Computed values

TiVMo6 (space group P4/mmm, no. 123); r²SCAN; mean Bader basin volume (Ti): 9.8 Å³; mean Bader basin volume (V): 10.8 Å³; mean Bader basin volume (Mo): 16.9 Å³